First-principles data

Task: estimate the rev-vdW-DF2 result for CaPtAl (space group Pbcm) (remark: doubtful: it includes the strain energy of another functional's geometry).
Answer: formation energy -0.95 eV atom⁻¹

Q: What does PBEsol give for La₄N₂O₃ (010) (space group C2/m) (slab thickness = 3.7 Å)?
A: The surface formation energy is 0.83 J/m^2.